Crystal  Symmetry  System  Method  Remark  Result
SrIr2Ge2  I4/mmm  Pt substituting for Ir, 1 in 10  AM05  -  density of states within about 0.4 eV of the Fermi energy 0.310 states/eV per atom
tetragonal Y$_2$RhPd  P4/mmm  platinum-on-palladium substitution, 1 out of 8  HISS  -  density of states within about 0.4 eV of the Fermi energy 0.436 states/eV per atom
tetragonal Ni$_5$GeSi  P4/mmm  tin-on-germanium substitution, 1 out of 4  mBEEF  -  density of states within about 0.4 eV of the Fermi energy 0.443 states/eV per atom
tetragonal FeCoPtNi  I$\bar{4}$m2  neutral cobalt monovacancy, 32 atoms/cell  r²SCAN  -  density of states within about 0.4 eV of the Fermi energy 0.716 states/eV per atom; spin polarisation of the electronic states near the Fermi level -60.30 %; total magnetic moment per cell 46.36 Bohr magnetons; largest local magnetic moment (spin contribution) 3.228 Bohr magnetons
TbCu4In  F-43m  -  LDA+U  doubtful: the run may have ended in a false, metastable or unconverged electronic or spin state  density of states within about 0.4 eV of the Fermi energy 0.781 states/eV per atom; spin polarisation of the electronic states near the Fermi level -84.10 %; largest local magnetic moment (spin contribution) 5.922 Bohr magnetons
cubic chromium  Im$\bar{3}$m  -  PBEsol  -  density of states within about 0.4 eV of the Fermi energy 0.784 states/eV per atom
tetragonal La$_2$Rh$_4$AuAs$_3$  P$\bar{4}$m2  -  HISS  -  density of states within about 0.4 eV of the Fermi energy 0.330 states/eV per atom
trigonal Hf$_2$Ta$_3$VC$_6$  P3m1  neutral carbon monovacancy (site 2 of 6), 48 atoms/cell  HSE06  -  density of states within about 0.4 eV of the Fermi energy 0.234 states/eV per atom
tetragonal Fe$_5$Pt$_3$Ni$_2$  P4/mmm  -  PBEsol  doubtful  density of states within about 0.4 eV of the Fermi energy 0.827 states/eV per atom; spin polarisation of the electronic states near the Fermi level -41.38 %
Ta4V3  P6/mmm  neutral Ta vacancy (15-fold site), 28-atom cell  r²SCAN  -  density of states within about 0.4 eV of the Fermi energy 1.046 states/eV per atom
tetragonal Ba$_4$ZnAl  P4/mmm  neutral zinc monovacancy, 24 atoms/cell  r²SCAN+SOC  -  density of states within about 0.4 eV of the Fermi energy 0.991 states/eV per atom
orthorhombic Y$_2$Ir$_4$RhB$_4$  Fmmm  carbon-on-boron substitution, doped with 25% carbon  BLYP  doubtful: the average over energy may be far from the value at the Fermi level itself, and can even change the other way  density of states within about 0.4 eV of the Fermi energy 0.353 states/eV per atom
CoRh4  I4/m  -  r²SCAN  -  density of states within about 0.4 eV of the Fermi energy 1.212 states/eV per atom; spin polarisation of the electronic states near the Fermi level -5.05 %; largest local magnetic moment (spin contribution) 2.242 Bohr magnetons
tetragonal Sr$_2$Pd$_3$AuGa$_4$  P$\bar{4}$m2  lithium-on-gallium substitution (site 1 of 3), 1 out of 16  PBEsol  -  density of states within about 0.4 eV of the Fermi energy 0.498 states/eV per atom
tetragonal TiAlN$_2$  I$\bar{4}$2d  zinc-on-aluminum substitution, 1 out of 8  LDA  -  density of states within about 0.4 eV of the Fermi energy 0.490 states/eV per atom
trigonal Hf$_5$ZrC$_3$N$_3$  P3m1  -  TM  -  density of states within about 0.4 eV of the Fermi energy 0.220 states/eV per atom